Relaxed structures from a DFT study of these cases:
- an O vacancy with added NH near the interface of amorphous SiO2 on β-Ga2O3(-201)
- an O vacancy near the interface of amorphous SiO2 on β-Ga2O3(-201)

They can include metastable forms and reference structures, such as a clean host or a free molecule. Learned potentials proposed many of the starting structures, and made any amorphous part.

A periodic cell (Ga60HNO155Si33, charge +4), relaxed in r2SCAN:
250
Lattice="10.5862 0 0 0.3246 10.5813 0 0 0 27.0751" pbc="T T T"
Ga 4.09 6.831 0.317
Ga 7.988 0.594 0.362
Ga 10.264 2.887 0.607
Ga 1.752 4.765 0.672
O 9.764 1.116 0.855
O 3.504 5.162 0.877
O 5.813 7.166 0.913
O 8.042 9.402 0.909
O 8.98 6.526 1.048
O 2.06 0.359 1.222
O 1.414 3.044 1.151
Ga 6.364 8.842 1.292
O 10.76 8.887 1.267
O 6.926 1.654 1.407
O 3.018 8.001 1.375
O 4.114 2.395 1.52
O 6.283 4.481 1.505
O 5.123 10.121 1.5
O 9.068 3.851 1.57
O 0.834 5.977 1.697
Ga 4.523 4.125 2.249
Ga 0.138 0.085 2.274
Ga 7.458 3.23 2.327
Ga 9.024 8.473 2.278
Ga 5.325 1.189 2.359
Ga 2.432 2.085 2.423
Ga 6.585 6.141 2.361
Ga 1.436 7.579 2.419
Ga 3.51 9.617 2.39
Ga 9.684 5.457 2.538
O 7.191 7.996 2.98
O 0.781 1.516 3.341
O 1.709 9.331 3.325
O 9.527 10.051 3.28
O 2.976 3.674 3.421
O 7.942 5.292 3.449
O 5.067 5.682 3.404
O 10.031 7.289 3.411
O 3.501 0.767 3.452
O 5.782 2.877 3.462
O 6.367 0.101 3.641
O 8.521 2.272 3.667
O 10.705 4.376 3.734
O 4.526 8.552 3.66
O 2.293 6.547 3.781
Ga 8.04 0.588 4.197
Ga 10.222 2.68 4.221
Ga 1.824 4.824 4.238
Ga 4.022 6.897 4.259
Ga 6.185 9.042 4.259
Ga 1.533 9.449 5.219
Ga 3.401 0.955 5.306
Ga 5.594 3.083 5.286
Ga 7.773 5.223 5.301
Ga 9.924 7.342 5.281
O 1.032 7.781 5.835
O 3.214 9.854 5.844
O 5.086 1.411 5.879
O 7.28 3.551 5.877
O 9.459 5.667 5.886
O 0.044 0.049 6.022
O 6.577 6.417 6.023
O 8.723 8.531 6.003
O 7.879 0.722 6.067
O 2.239 2.154 6.078
O 10.078 2.818 6.082
O 4.425 4.263 6.07
O 1.67 4.929 6.094
O 3.84 7.044 6.099
O 6.009 9.171 6.084
Ga 6.098 0.363 7.121
Ga 0.677 1.572 7.098
Ga 8.297 2.462 7.105
Ga 2.868 3.683 7.109
Ga 10.493 4.559 7.096
Ga 5.044 5.8 7.093
Ga 2.074 6.68 7.076
Ga 7.201 7.933 7.097
Ga 4.233 8.809 7.109
Ga 9.387 10.059 7.062
O 9.493 1.226 8.116
O 3.272 5.431 8.1
O 0.535 6.09 8.128
O 5.445 7.55 8.086
O 2.681 8.213 8.11
O 7.605 9.69 8.099
O 4.859 10.356 8.135
O 6.751 1.878 8.181
O 1.085 3.33 8.15
O 8.946 3.972 8.161
O 1.698 0.503 8.333
O 6.07 4.721 8.338
O 8.231 6.838 8.309
O 10.411 8.959 8.26
O 3.896 2.63 8.367
Ga 9.934 7.283 8.829
Ga 3.37 0.96 8.948
Ga 7.763 5.155 8.896
Ga 1.509 9.406 8.86
Ga 5.576 3.058 8.976
Ga 3.108 5.559 9.941
Ga 5.287 7.654 9.936
Ga 9.336 1.371 9.987
Ga 0.9 3.45 10.014
Ga 7.432 9.857 9.961
O 6.976 8.133 10.444
O 9.156 10.255 10.424
O 4.812 5.962 10.467
O 0.443 1.773 10.577
O 2.594 3.914 10.565
O 2 6.784 10.745
O 9.822 7.32 10.687
O 4.171 8.892 10.665
O 1.331 9.456 10.707
O 3.24 1.153 10.8
O 7.618 5.239 10.761
O 6.005 0.397 10.92
O 5.429 3.181 10.854
O 8.196 2.434 11.007
O 10.322 4.569 10.965
Ga 8.012 7.034 11.582
Ga 10.224 9.2 11.618
Ga 0.469 6.177 11.709
Ga 2.653 8.346 11.733
Ga 5.778 4.912 11.772
Ga 4.702 10.379 11.842
Ga 1.473 0.748 11.895
Ga 3.559 2.872 11.865
Ga 6.585 1.918 12.004
Ga 8.717 4.055 11.961
O 8.658 8.649 12.479
O 6.337 6.505 12.596
O 2.97 10.024 12.644
O 10.416 0.161 12.683
O 4.218 4.434 12.84
O 0.724 7.876 12.826
O 4.763 1.581 12.861
O 1.998 2.326 12.898
O 8.972 5.965 12.946
O 1.462 5.154 12.98
O 3.644 7.296 13.002
N 6.995 3.638 13.102
O 5.666 9.398 13.198
O 9.716 2.991 13.325
O 7.525 0.727 13.369
Ga 7.456 9.503 13.521
Ga 9.268 1.226 13.565
Ga 0.866 3.546 13.701
Ga 3.103 5.703 13.669
Ga 5.379 7.648 13.743
H 4.656 1.558 13.821
Si 8.434 6.588 14.426
O 7.357 7.841 14.504
Si 0.579 7.895 14.466
Si 7.006 3.894 14.855
O 0.915 9.393 14.95
O 1.663 6.834 15.038
O 9.774 7.288 15.038
O 7.816 5.278 15.18
O 0.737 4.182 15.411
O 4.791 7.221 15.396
O 9.361 0.548 15.493
O 7.688 2.561 15.523
O 5.513 3.983 15.51
O 3.14 5.147 15.649
Si 1.49 5.478 15.961
Si 0.576 10.466 16.101
O 1.232 1.153 16.275
Si 8.133 1.293 16.414
O 3.284 2.779 16.387
Si 4.194 4.107 16.428
O 6.937 0.297 16.83
Si 4.844 8.03 16.765
O 3.909 9.382 16.819
O 6.388 8.466 17.088
Si 2.178 2.024 17.307
O 0.926 5.929 17.365
O 0.453 9.617 17.44
O 8.973 1.702 17.704
O 4.464 4.583 17.945
O 4.25 7.151 18.001
Si 6.784 9.757 17.973
O 3.089 1.081 18.218
O 8.135 4.123 18.168
O 1.336 2.979 18.303
Si 3.831 10.121 18.282
O 9.144 6.417 18.716
Si 4.871 5.915 18.827
O 6.476 6.104 18.785
Si 10.763 6.274 18.771
O 5.398 10.113 18.787
Si 8.501 2.717 18.872
Si 0.981 9.236 18.944
O 8.025 9.494 18.978
Si 7.904 5.444 19.091
O 2.573 9.481 19.107
O 0.755 7.68 19.261
O 7.12 2.162 19.519
Si 0.672 3.454 19.727
O 0.577 5.067 19.752
O 9.769 2.822 19.858
O 10.54 10.108 19.857
O 4.303 5.911 20.34
Si 8.989 9.77 20.266
O 7.884 4.94 20.627
Si 6.913 1.542 21.015
O 1.498 3.029 21.027
O 8.027 0.393 21.114
O 5.415 0.953 21.191
O 9.098 8.519 21.291
O 3.27 10.324 21.723
Si 4.381 5.586 21.943
Si 7.283 4.33 22.006
O 7.301 2.713 22.057
Si 4.132 0.814 22.162
O 5.725 4.724 22.176
O 3.529 2.279 22.384
Si 2.327 3.341 22.377
O 3.024 4.8 22.361
O 0.87 8.798 22.535
Si 9.814 8.638 22.747
Si 2.136 9.794 22.82
O 4.517 6.875 22.943
O 8.241 4.908 23.164
O 1.164 0.583 23.358
O 9.246 9.979 23.487
O 4.684 0.368 23.623
O 9.322 7.33 23.575
O 1.373 3.131 23.704
O 3.058 9.189 24.008
Si 8.268 6.21 24.111
O 6.735 6.665 24.272
Si 0.845 1.758 24.388
Si 5.207 7.14 24.41
Si 4.384 9.888 24.649
O 9.847 1.614 24.724
Si 8.957 0.233 24.862
O 5.441 8.701 24.852
O 8.705 5.779 25.598
O 4.263 6.574 25.596
O 7.629 0.685 25.653
O 1.551 1.491 25.854
O 9.908 9.717 25.916
O 3.701 0.015 26.069
O 0.234 7.231 26.306
O 1.794 9.4 26.333
Si 2.206 0.228 26.648
O 10.712 4.628 26.705
Si 9.784 6.038 26.739
Si 0.361 8.788 26.678

A periodic cell (Ga60HNO155Si33), relaxed in r2SCAN:
250
Lattice="10.5862 0 0 0.3246 10.5813 0 0 0 27.0751" pbc="T T T"
Ga 4.102 6.849 0.306
Ga 7.998 0.602 0.377
Ga 10.269 2.897 0.647
Ga 1.765 4.772 0.69
O 9.79 1.112 0.833
O 3.519 5.173 0.837
O 5.829 7.184 0.898
O 8.054 9.401 0.893
O 1.435 3.034 1.114
O 8.972 6.546 1.054
O 2.075 0.335 1.219
Ga 6.381 8.848 1.329
O 10.766 8.893 1.261
O 6.947 1.649 1.414
O 3.038 8.01 1.384
O 4.123 2.386 1.476
O 6.302 4.482 1.457
O 5.139 10.121 1.52
O 9.075 3.869 1.576
O 0.838 5.988 1.686
Ga 4.565 4.096 2.215
Ga 0.159 0.082 2.279
Ga 5.322 1.219 2.346
Ga 7.448 3.245 2.312
Ga 6.592 6.112 2.325
Ga 9.041 8.463 2.269
Ga 2.482 2.101 2.405
Ga 1.485 7.553 2.436
Ga 3.533 9.614 2.422
Ga 9.7 5.468 2.542
O 7.21 8 2.975
O 0.796 1.53 3.309
O 1.715 9.32 3.329
O 9.531 10.058 3.259
O 2.987 3.685 3.398
O 7.96 5.315 3.449
O 5.086 5.684 3.383
O 10.05 7.292 3.417
O 3.495 0.749 3.46
O 5.789 2.878 3.459
O 6.373 0.097 3.637
O 8.54 2.28 3.654
O 0.143 4.383 3.73
O 4.551 8.54 3.674
O 2.33 6.538 3.789
Ga 8.041 0.607 4.172
Ga 10.236 2.686 4.2
Ga 1.854 4.822 4.238
Ga 4.056 6.875 4.267
Ga 6.209 9.041 4.267
Ga 1.547 9.427 5.228
Ga 3.415 0.939 5.306
Ga 5.595 3.085 5.267
Ga 7.778 5.231 5.294
Ga 9.938 7.331 5.288
O 3.224 9.839 5.848
O 5.098 1.41 5.875
O 7.285 3.559 5.865
O 9.47 5.656 5.887
O 1.035 7.773 5.853
O 0.048 0.045 5.992
O 7.887 0.725 6.048
O 6.585 6.425 6.017
O 8.721 8.524 5.982
O 2.253 2.151 6.065
O 10.097 2.82 6.068
O 4.437 4.264 6.072
O 1.685 4.922 6.1
O 3.857 7.034 6.108
O 6.02 9.163 6.088
Ga 9.389 10.049 7.033
Ga 6.105 0.366 7.122
Ga 0.695 1.567 7.07
Ga 8.3 2.466 7.075
Ga 2.891 3.675 7.11
Ga 10.512 4.551 7.105
Ga 5.06 5.793 7.099
Ga 2.088 6.671 7.085
Ga 7.203 7.933 7.11
Ga 4.244 8.795 7.122
O 9.505 1.221 8.071
O 3.288 5.42 8.121
O 0.544 6.084 8.129
O 5.456 7.538 8.107
O 2.693 8.199 8.111
O 7.618 9.695 8.088
O 4.868 10.351 8.112
O 6.771 1.887 8.175
O 1.105 3.324 8.159
O 8.958 3.953 8.159
O 10.417 8.953 8.228
O 1.702 0.483 8.29
O 6.098 4.721 8.321
O 8.258 6.823 8.277
O 3.907 2.613 8.351
Ga 9.944 7.286 8.823
Ga 1.514 9.393 8.84
Ga 3.376 0.939 8.928
Ga 7.783 5.154 8.889
Ga 5.578 3.067 8.964
Ga 9.374 1.335 9.916
Ga 0.934 3.442 10.04
Ga 3.15 5.549 9.97
Ga 5.308 7.649 9.979
Ga 7.426 9.871 9.97
O 7.022 8.124 10.397
O 9.181 10.233 10.381
O 0.457 1.755 10.548
O 4.834 5.955 10.533
O 2.625 3.913 10.619
O 3.174 1.126 10.742
O 7.669 5.231 10.749
O 2.031 6.781 10.749
O 9.835 7.318 10.678
O 4.229 8.922 10.674
O 1.335 9.425 10.677
O 5.447 3.245 10.815
O 6.017 0.419 10.897
O 10.34 4.567 10.956
O 8.366 2.265 11.223
Ga 8.009 7.067 11.599
Ga 10.237 9.175 11.594
Ga 0.494 6.172 11.678
Ga 2.72 8.386 11.698
Ga 3.566 2.742 11.833
Ga 5.901 4.906 11.794
Ga 1.501 0.696 11.89
Ga 4.707 10.464 11.958
Ga 6.433 1.941 12.114
Ga 8.713 4.115 12.053
O 8.675 8.664 12.476
O 10.407 0.155 12.639
O 6.389 6.537 12.601
O 2.965 10.009 12.666
O 4.718 1.62 12.812
O 0.711 7.851 12.829
Ga 9.143 1.403 12.885
O 1.97 2.313 12.863
O 8.986 5.976 12.949
N 6.96 3.686 13.047
O 4.155 4.435 13.014
O 1.445 5.164 12.997
O 3.675 7.308 12.967
O 5.718 9.409 13.216
O 7.52 0.748 13.4
O 9.733 3.07 13.363
Ga 7.506 9.526 13.557
Ga 0.886 3.525 13.694
Ga 2.999 5.844 13.713
Ga 5.407 7.662 13.699
H 4.606 3.982 13.755
Si 8.415 6.58 14.423
Si 0.553 7.88 14.454
O 7.397 7.862 14.547
Si 7.004 3.864 14.766
O 1.674 6.827 15.041
O 0.884 9.365 14.953
O 9.791 7.213 15.063
O 7.784 5.261 15.163
O 5.453 3.968 15.42
O 0.773 4.161 15.43
O 4.797 7.238 15.368
O 7.632 2.566 15.541
O 9.257 0.379 15.628
O 3.14 5.167 15.735
Si 1.488 5.468 15.979
Si 0.487 10.435 16.095
O 1.147 1.141 16.286
Si 8.092 1.265 16.373
O 3.246 2.778 16.436
Si 4.191 4.081 16.432
Si 4.833 8.021 16.742
O 3.885 9.362 16.837
O 6.845 0.341 16.866
O 6.359 8.469 17.131
Si 2.109 2 17.294
O 0.895 5.952 17.366
O 0.526 9.549 17.437
O 8.879 1.721 17.704
O 4.551 4.541 17.944
O 4.229 7.107 17.961
Si 6.744 9.786 17.979
O 2.998 1.046 18.223
O 8.073 4.161 18.179
O 1.285 2.961 18.317
Si 3.803 10.105 18.29
O 9.123 6.446 18.723
Si 4.873 5.904 18.811
O 6.467 6.161 18.832
Si 10.739 6.282 18.771
O 5.36 10.131 18.812
Si 8.418 2.735 18.852
Si 1 9.207 18.944
O 7.994 9.525 18.991
Si 7.885 5.475 19.11
O 2.591 9.426 19.153
O 0.75 7.66 19.309
O 7.045 2.211 19.55
Si 0.598 3.445 19.718
O 0.526 5.059 19.739
O 9.689 2.837 19.843
O 10.552 10.102 19.831
Si 8.998 9.8 20.246
O 4.283 5.891 20.317
O 7.887 4.972 20.647
Si 6.928 1.556 21.04
O 8.099 0.461 21.082
O 1.38 3.05 21.052
O 5.483 0.872 21.274
O 9.088 8.562 21.291
O 3.303 10.286 21.714
Si 4.375 5.589 21.928
Si 7.284 4.347 22.022
O 3.536 2.305 22.145
O 7.312 2.729 22.079
Si 4.125 0.82 22.153
O 5.718 4.719 22.154
Si 2.324 3.336 22.328
O 3.01 4.799 22.327
O 0.87 8.795 22.527
Si 9.806 8.665 22.751
Si 2.151 9.782 22.809
O 4.501 6.877 22.907
O 8.252 4.916 23.174
O 1.177 0.592 23.283
O 9.263 10.018 23.483
O 9.299 7.353 23.558
O 4.529 0.529 23.69
O 1.467 3.096 23.709
O 3.051 9.194 24.012
Si 8.256 6.225 24.126
O 6.716 6.637 24.246
Si 0.921 1.722 24.387
Si 5.208 7.187 24.369
O 5.523 8.771 24.617
Si 4.393 9.896 24.635
O 9.928 1.604 24.74
Si 8.993 0.247 24.883
O 8.712 5.809 25.602
O 4.269 6.694 25.574
O 7.677 0.728 25.656
O 1.68 1.422 25.802
O 9.925 9.693 25.891
O 4.083 10.459 26.121
O 0.233 7.228 26.3
O 1.801 9.374 26.324
Si 2.261 0.165 26.665
O 10.71 4.636 26.706
Si 0.369 8.78 26.686
Si 9.786 6.042 26.764

A periodic cell (Ga60HNO155Si33), relaxed in r2SCAN:
250
Lattice="10.5862 0 0 0.3246 10.5813 0 0 0 27.0751" pbc="T T T"
Ga 4.092 6.851 0.308
Ga 7.991 0.614 0.373
Ga 10.261 2.907 0.646
Ga 1.758 4.777 0.698
O 9.781 1.123 0.839
O 3.509 5.18 0.851
O 5.819 7.194 0.896
O 8.044 9.414 0.891
O 1.422 3.043 1.13
O 8.964 6.558 1.051
O 2.065 0.343 1.227
Ga 6.37 8.86 1.321
O 10.759 8.902 1.263
O 6.936 1.661 1.406
O 3.026 8.018 1.38
O 4.111 2.395 1.477
O 6.29 4.492 1.453
O 5.129 10.131 1.522
O 9.062 3.881 1.567
O 0.824 5.998 1.683
Ga 4.556 4.104 2.217
Ga 0.148 0.094 2.282
Ga 5.314 1.23 2.34
Ga 7.438 3.256 2.305
Ga 6.581 6.122 2.321
Ga 9.029 8.474 2.267
Ga 2.472 2.109 2.413
Ga 1.47 7.564 2.43
Ga 3.52 9.626 2.419
Ga 9.685 5.478 2.539
O 7.198 8.013 2.971
O 0.786 1.535 3.322
O 1.701 9.331 3.329
O 9.52 10.067 3.262
O 2.978 3.692 3.405
O 7.947 5.326 3.445
O 5.076 5.694 3.38
O 10.034 7.302 3.415
O 3.484 0.76 3.462
O 5.779 2.891 3.454
O 6.364 0.116 3.63
O 8.529 2.291 3.65
O 10.711 4.39 3.726
O 4.535 8.553 3.67
O 2.313 6.548 3.783
Ga 8.03 0.619 4.173
Ga 10.223 2.695 4.205
Ga 1.836 4.831 4.231
Ga 4.04 6.886 4.254
Ga 6.194 9.06 4.254
Ga 1.521 9.449 5.222
Ga 3.398 0.961 5.305
Ga 5.581 3.099 5.262
Ga 7.76 5.243 5.289
Ga 9.917 7.343 5.283
O 1.013 7.793 5.845
O 3.199 9.861 5.84
O 5.081 1.427 5.874
O 7.269 3.572 5.865
O 9.449 5.67 5.888
O 0.032 0.062 6.007
O 7.876 0.738 6.048
O 6.567 6.44 6.005
O 8.708 8.539 5.981
O 2.234 2.163 6.072
O 10.076 2.829 6.072
O 4.419 4.277 6.062
O 1.654 4.931 6.088
O 3.834 7.052 6.091
O 6.006 9.195 6.073
Ga 9.373 10.062 7.042
Ga 6.084 0.38 7.12
Ga 0.68 1.58 7.09
Ga 8.287 2.476 7.07
Ga 2.875 3.686 7.106
Ga 10.494 4.562 7.102
Ga 5.037 5.81 7.083
Ga 2.063 6.688 7.058
Ga 7.187 7.952 7.092
Ga 4.218 8.824 7.094
O 9.483 1.236 8.087
O 3.246 5.43 8.077
O 0.526 6.099 8.128
O 5.439 7.585 8.058
O 2.677 8.21 8.107
O 7.603 9.707 8.085
O 4.845 10.369 8.117
O 6.762 1.896 8.169
O 1.077 3.332 8.159
O 8.936 3.968 8.162
O 10.4 8.965 8.24
O 1.689 0.498 8.312
O 6.073 4.743 8.312
O 8.233 6.841 8.278
O 3.9 2.628 8.359
Ga 9.923 7.297 8.83
Ga 7.76 5.171 8.882
Ga 1.501 9.402 8.854
Ga 3.361 0.962 8.965
Ga 5.576 3.076 8.957
Ga 9.332 1.359 9.934
Ga 3.025 5.582 9.909
Ga 5.236 7.783 9.899
Ga 0.899 3.454 10.044
Ga 7.411 9.875 9.964
O 4.719 6.085 10.354
O 6.962 8.14 10.393
O 9.149 10.258 10.402
O 0.406 1.78 10.573
O 2.59 3.932 10.587
O 1.959 6.809 10.74
O 9.78 7.319 10.683
O 4.149 8.99 10.667
O 1.296 9.444 10.689
O 3.139 1.185 10.775
O 5.549 3.289 10.81
O 7.597 5.235 10.754
O 5.984 0.42 10.871
O 10.284 4.577 10.953
O 8.308 2.283 11.267
Ga 5.664 5.069 11.564
Ga 7.949 7.074 11.603
Ga 10.206 9.188 11.611
Ga 0.447 6.179 11.686
Ga 2.665 8.399 11.73
Ga 1.48 0.727 11.899
Ga 3.542 2.832 11.948
Ga 8.647 4.14 12.044
Ga 4.657 10.487 11.966
Ga 6.424 1.885 12.095
O 8.633 8.659 12.466
O 6.316 6.504 12.561
O 10.382 0.172 12.655
O 2.925 10.028 12.686
O 4.713 1.615 12.8
O 4.227 4.47 12.784
O 0.682 7.855 12.825
Ga 9.115 1.408 12.928
O 1.925 2.34 12.895
O 1.411 5.159 12.989
O 8.922 5.954 12.956
O 3.625 7.301 12.97
H 5.952 3.882 13.228
O 5.689 9.388 13.195
N 6.935 3.569 13.262
O 7.499 0.72 13.42
O 9.657 3.104 13.374
Ga 3.081 5.697 13.567
Ga 7.471 9.5 13.568
Ga 0.822 3.545 13.715
Ga 5.356 7.645 13.691
Si 8.421 6.56 14.453
O 7.367 7.811 14.524
Si 0.578 7.861 14.46
O 0.921 9.349 14.949
Si 7.077 3.817 14.991
O 1.684 6.816 15.038
O 9.789 7.227 15.051
O 7.86 5.239 15.247
O 0.762 4.168 15.442
O 4.802 7.242 15.376
O 5.564 3.938 15.632
O 9.288 0.313 15.687
O 7.767 2.527 15.685
O 3.175 5.116 15.667
Si 1.537 5.462 15.955
Si 0.532 10.382 16.121
O 1.175 1.094 16.323
Si 8.16 1.188 16.483
O 3.25 2.746 16.453
Si 4.19 4.055 16.456
Si 4.851 8.01 16.753
O 6.87 0.308 16.927
O 3.912 9.357 16.862
O 6.382 8.443 17.145
Si 2.134 1.962 17.325
O 0.98 5.921 17.376
O 0.575 9.473 17.447
O 8.946 1.596 17.829
O 4.437 4.531 17.992
O 4.257 7.103 17.978
Si 6.759 9.74 18.022
O 8.167 4.085 18.184
O 3.029 1.021 18.264
O 1.289 2.911 18.339
Si 3.825 10.075 18.326
O 9.156 6.395 18.688
Si 4.877 5.879 18.815
O 6.486 6.053 18.762
Si 0.192 6.238 18.759
Si 8.477 2.679 18.913
O 5.38 10.082 18.859
Si 1.027 9.156 18.966
O 8.009 9.468 19.027
Si 7.921 5.418 19.08
O 2.615 9.39 19.186
O 0.767 7.613 19.334
O 7.071 2.211 19.583
Si 0.635 3.413 19.747
O 0.547 5.024 19.745
O 10.575 10.063 19.837
O 9.731 2.802 19.923
O 4.338 5.915 20.34
Si 9.022 9.773 20.265
O 7.901 4.951 20.63
O 8.125 0.446 21.087
Si 6.957 1.547 21.068
O 1.454 3.031 21.061
O 5.508 0.87 21.298
O 9.11 8.546 21.321
O 3.324 10.3 21.74
Si 4.412 5.596 21.944
Si 7.314 4.344 22.02
O 7.346 2.723 22.104
Si 4.158 0.817 22.188
O 3.583 2.307 22.223
O 5.75 4.718 22.173
O 3.046 4.804 22.339
Si 2.366 3.339 22.354
O 0.891 8.803 22.552
Si 9.829 8.669 22.776
Si 2.173 9.788 22.832
O 4.529 6.882 22.925
O 8.285 4.934 23.159
O 1.201 0.596 23.315
O 9.282 10.03 23.49
O 9.32 7.366 23.596
O 4.584 0.495 23.712
O 1.48 3.111 23.72
O 3.075 9.188 24.028
Si 8.274 6.226 24.133
O 6.733 6.632 24.26
Si 0.931 1.739 24.4
Si 5.222 7.173 24.396
O 9.937 1.619 24.746
O 5.531 8.75 24.694
Si 4.412 9.885 24.665
Si 8.999 0.264 24.887
O 8.72 5.795 25.608
O 4.27 6.657 25.582
O 7.679 0.749 25.651
O 1.68 1.448 25.823
O 9.915 9.708 25.903
O 4.078 10.475 26.136
O 0.231 7.24 26.303
O 1.792 9.394 26.322
Si 2.255 0.181 26.672
O 10.715 4.642 26.709
Si 0.364 8.791 26.688
Si 9.789 6.048 26.768
